First-principles data

r²SCAN gives the (11-20) surface of Ca2Mg2Cu6Zn9 in R-3m a surface energy per unit area of 1.14 J m-2.